amorphous Si3N4 with surface densities of 4.3 NH2 and 4.3 NH per nm², reaction N-H* + Rh(acac)3 → N-Rh(acac)2* + Hacac (Rh(acac)3 = tris(acetylacetonato)rhodium), surface cell area 2.33 nm² by r2SCAN+rVV10 (remark: its edge-sharing tetrahedra may be unusually reactive; one patch of a glass that a learned potential made; the slab has a lower form) -> Rh-N distance of the bond formed in the reaction, in the product geometry 1.95 angstrom